Calculated properties

[r2SCAN ΔSCF on HSE06 geometries] Al2O3 on GaAs(001) (Ga-term.), Ga atom (bonded to 1 O at 1.82 Å and 2 As at 2.37 to 2.38 Å; 0.0 Å from the defect's centre; 0.9 Å into the GaAs from the interface) at a Ga dangling bond (backed by two As and one O) (charge +1; 0.9 Å into the GaAs from the interface) in a stack (remark: atoms' shifts narrowly missed their lab check; one small model of the interface): ΔEB(Ga 2p) with respect to the mean EB inside the GaAs without the defect = 1.00 eV
[r2SCAN ΔSCF on r2SCAN+rVV10 geometries] (111)-oriented bixbyite In2O3 with a bare surface, F atom (in F5Mo; bonded to Mo, and to In of the surface; F-Mo 1.93 Å, F-surface In 2.30 Å; one of 2 alike) of reacted MoF6 (split into F5MoO (with O from the slab, on In) and F (on In)), adsorbate coverage of 0.56 per nm² (remark: its lab check passed, but had no case like this; other products may be lower; less sure, as electrons probably drifted into a level that the hole pulls down): F 1s binding energy (referenced to the vacuum level of the adsorbate-free surface, calibrated to one measured line) = 691.15 eV
[r2SCAN on HSE06 geometries] rutile germania, Y-for-Ge substitution, charge +1, spin 1, about C2v symmetry, nucleus: Y with 8 O at 2.04 to 2.85 Å, part of the defect, 2.32 Å from the atom with the most spin (remark: the isotropic part lacks core polarization): ⁸⁹Y Fermi contact coupling a_iso = 3.77 MHz, ⁸⁹Y dipolar hyperfine coupling constant T (A∥ = A_iso + 2T) = -0.06 MHz
[PBEsol ΔSCF on r2SCAN+rVV10 geometries] (101)-oriented α-cristobalite SiO2 with a single-silanol surface concentration of 4.9 × 10¹⁴ cm⁻², Ga atom (bonded to 3 Cl, and to O of the surface) of intact adsorbed Ga2Cl6, adsorbate coverage of 0.61 per nm² (remark: its lab check passed, but had no case like this; partly dissociated, with a bond stretched by over 18%; its calibration, in a metal, may not carry over): Ga 2p3/2 binding energy (referenced to the vacuum level of the adsorbate-free surface, calibrated to one measured line) = 1124.84 eV